First-principles data

| Crystal | Symmetry | Theory | Mean-field Curie temperature by the fit to orders [K] |
|---|---|---|---|
| pyrochlore V$_2$Lu$_2$O$_7$ | - | r2SCAN+U+rVV10 fit to orders, mean field | 86 |
| AgCr2Se3Br | Ima2 | r2SCAN fit to orders, mean field | 409 |